Computed values

r2SCAN meta-GGA run on Ir [Fm-3m], in compression along [111], other stresses relaxed (remark: past the first instability in r2SCAN) finished: smallest iridium–iridium separation at maximum stress between atoms that were neighbours at zero strain = 2.53 Å, longest Ir–Ir bond length at peak stress (bonds as defined in the unstrained crystal) = 2.90 Å